PET-OMat-S (machine-learned potential) run on InAlP2 in I-42d, -3% biaxial strain in the (001) plane finished: lowest Γ-point phonon frequency excluding acoustic modes (imaginary reported as negative) = 78.36 cm⁻¹
r2SCAN meta-GGA run on ScO2 in C2/m finished: lowest Γ-point phonon frequency excluding acoustic modes (imaginary reported as negative) = 197.7 cm⁻¹